First-principles data

crystal & space group & functional & remark & highest zone-center phonon [cm-1] \\
\hline
Zn2Cd2SeTe3 & Amm2 & r²SCAN & without LO-TO splitting & 181 \\